Computed values

NH₂ adsorbed on the Ru (101̄5) facet
functional: rev-vdW-DF2
closest N(ads)–Ru(surf) contact: 2.10 Å
intra-adsorbate N–H bond length: 1.02 Å